DFT results

Task: estimate the harmonic transition-state theory on optB88-vdW//rev-vdW-DF2 result for the reaction AlCpI2* → AlCpI* + I* on Al/Rh-terminated RhAl(110) (remark: the same calculation in rev-vdW-DF2 missed its lab check on barriers; an adsorbate's ring lies on the surface, and has nearly left its metal).
Answer: log10 of the forward rate constant in s⁻¹ at 200 °C 11.4, log10 of the forward rate constant in s⁻¹ at 300 °C 11.6, log10 of the forward rate constant in s⁻¹ at 400 °C 11.8 and 300 °C reverse rate constant per site at unit coverages, log10(k/s⁻¹) 7.2